DFT results

crystal	symmetry	functional	result
CdZnSb$_3$As	P4$_1$	r2SCAN meta-GGA	volume 31.2 Å³/atom
lithium barium sulfide (Li$_2$BaS$_2$)	I4/mmm	HSE06 hybrid DFT	calculated least direct gap 2.93 eV